DFT results

AlCl3 adsorbed on bare Ta(110) (coverage 0.81 per nm², reacted: split into Al (on Ta) and 3 × Cl (on Ta), 3 Al-Cl bonds opened) was studied in r²SCAN+rVV10, where its shortest bond from adsorbate Al to surface Ta equals 2.62 Å and its shortest bond from adsorbate Cl to surface Ta equals 2.52 Å.
Al(C2H5)I surface species on an Al3Ta(110) slab with aluminum termination was studied in rev-vdW-DF2, where its shortest bond from adsorbate Al to surface Ta equals 2.69 Å, its shortest bond from adsorbate Al to surface Al equals 2.92 Å, its shortest bond from adsorbate I to surface Al equals 2.81 Å, its Al-C bond length within the adsorbate equals 1.99 Å, its longest C-H bond length within the adsorbate equals 1.11 Å and its C-C bond length within the adsorbate equals 1.54 Å.
AlMe2Cl adsorbed on bare θ-TaN(0001), ending in Ta (coverage 1.12 per nm², intact) was studied in rev-vdW-DF2 (remark: the surface is metastable, as it has a lower form; at best metastable, as a reacted form is lower in r2SCAN+rVV10), where its shortest bond from adsorbate Al to surface Ta equals 2.74 Å.